Calculated properties

At the r2SCAN level, amorphous B₄₄C₇N₄₁H₈ (2.928 g/cm3) (remark: a learned potential made the glass) shows a static dielectric constant of 8.20.
At the r2SCAN+rVV10 level, amorphous Si₀.₇₉Zr₀.₂₁ON₀.₆₆₇ (remark: a learned potential made the glass) shows a density of 3.285 g/cm³, a Young's modulus of 126 GPa, a mean coordination of the cations of 4.33, a mean bond length of 1.806 Å and a formation energy of -2.25 eV/atom.
At the r2SCAN with HSE06's shift level, amorphous 53ZnO-30GeO₂-17WO₃ (mol%) (remark: a learned potential made the glass) shows a calculated Tauc gap of 3.91 eV and a refractive index at 633 nm of 1.907.
At the r2SCAN+D3 level, amorphous Ge₁₈Ga₁₁S₇₁ (remark: a learned potential made the glass) shows a formation energy of -0.296 eV/atom.
At the r2SCAN level, amorphous Si₀.₈Zr₀.₀₉B₀.₀₆Ca₀.₀₅O₀.₃₄₉N₁.₀₄₇ (remark: a learned potential made the glass) shows a static dielectric constant of 9.09.
At the r2SCAN+rVV10 level, amorphous P14Se47Te39 (remark: a learned potential made the glass) shows a density of 4.755 g/cm³, a Young's modulus of 17.1 GPa, a mean coordination of 2.26, a mean bond length of 2.518 Å and a formation energy of 0.0802 eV/atom.
At the r2SCAN level, amorphous Ge₂₃In₁₁Se₆₆ (remark: a learned potential made the glass) shows a static dielectric constant of 10.4.
At the r2SCAN+rVV10 level, amorphous Ge₃₀S₅₀Te₂₀ (remark: a learned potential made the glass) shows a density of 3.555 g/cm³, a Young's modulus of 19.3 GPa, a mean coordination of 2.60, a mean bond length of 2.336 Å and a formation energy of -0.204 eV/atom.
According to r2SCAN+rVV10, amorphous 66.7ZnO-11.1Ga₂O₃-22.2WO₃ (mol%) (remark: a learned potential made the glass) has a density of 5.998 g/cm³, a Young's modulus of 79.5 GPa, a mean coordination of the cations of 4.60, a mean bond length of 1.942 Å and a formation energy of -1.87 eV/atom.
According to r2SCAN+D3, amorphous As₂₇Ge₁₈Si₁₅Te₃₂.₈Se₇.₂ (remark: a learned potential made the glass) has a formation energy of 0.0274 eV/atom.
According to r2SCAN, amorphous 91.9SiO₂-8.1B₂O₃ (mol%) (remark: a learned potential made the glass) has a static dielectric constant of 3.58.
According to r2SCAN with HSE06's shift, amorphous 61ZrO₂-39HfO₂ (mol%) (remark: a learned potential made the glass) has a calculated Tauc gap of 5.18 eV and a refractive index at 633 nm of 2.150.
At the r2SCAN level, amorphous Si₀.₈₆Al₀.₁₄O₀.₁₈₉N₁.₁₆₁ (remark: a learned potential made the glass) shows a static dielectric constant of 8.11.
At the r2SCAN level, amorphous H₄₃Si₃₀N₁₇O₁₀ (2.040 g/cm3) (remark: a learned potential made the glass) shows a static dielectric constant of 5.39.
At the r2SCAN with HSE06's shift level, amorphous C56B25N10Si9 at 3.165 g/cm³ (remark: a learned potential made the glass; this method failed a lab check: refractive index) shows a refractive index at 633 nm of 2.292.
At the r2SCAN level, amorphous W₅₀B₄₀Si₁₀ (remark: a learned potential made the glass) shows a density of 13.89 g/cm³, a mean coordination of 10.6, a mean bond length of 2.537 Å and a formation energy of 0.0460 eV/atom.
According to r2SCAN with HSE06's shift, amorphous As₂₆Sb₂₄Ge₂₀Te₃₀ (remark: a learned potential made the glass; this method failed a lab check: Tauc gap, between like materials) has a calculated Tauc gap of 0.548 eV.
According to r2SCAN with HSE06's shift, amorphous Si₁₄B₁₈N₃₇H₃₁ (2.515 g/cm3) (remark: a learned potential made the glass; this method failed a lab check: refractive index) has a refractive index at 633 nm of 2.019.
At the r2SCAN+rVV10 level, amorphous 90.7TiO₂-9.3Bi₂O₃ (mol%) (remark: a learned potential made the glass) shows a density of 5.034 g/cm³, a Young's modulus of 105 GPa, a mean coordination of the cations of 5.78, a mean bond length of 2.022 Å and a formation energy of -3.02 eV/atom.
According to r2SCAN with HSE06's shift, amorphous Ge₁₁Sn₉S₄₁Te₃₉ (remark: a learned potential made the glass) has a refractive index at 1550 nm of 3.323.
At the r2SCAN+rVV10 level, amorphous Sb40Se46S14 (remark: a learned potential made the glass) shows a density of 4.991 g/cm³, a Young's modulus of 19.3 GPa, a mean coordination of 2.52, a mean bond length of 2.611 Å and a formation energy of -0.206 eV/atom.
According to r2SCAN, Co₆₇B₃₃ glass (remark: a learned potential made the glass) has a density of 7.944 g/cm³, a mean coordination of 11.8, a mean bond length of 2.325 Å and a formation energy of -0.00981 eV/atom.
At the r2SCAN level, amorphous Si₀.₅₁Al₀.₄₉O₀.₇₇N₀.₆₅₆ (remark: a learned potential made the glass) shows a static dielectric constant of 8.33.
At the r2SCAN level, Ca₇₀Ti₂₀Mg₁₀ glass (remark: a learned potential made the glass) shows a density of 1.842 g/cm³, a mean coordination of 12.3, a mean bond length of 3.677 Å and a formation energy of 0.156 eV/atom.